According to PBEsol+SOC, γ′-Ni<sub>3</sub>Al(3 1 1) [Pm-3m, No. 221] (slab thickness = 4.2 Å) has an electronic density of states near the Fermi level (within about 0.2 eV) of 1.186 states/eV per atom, a maximum site-projected spin moment of 0.340 Bohr magnetons and a magnitude of the largest atomic orbital magnetic moment of 0.044 Bohr magnetons.
According to v2-sregTM, the (110) surface of VMo [Fd-3m] (17.2 Å film) has an electronic density of states near the Fermi level (within about 0.2 eV) of 0.940 states/eV per atom.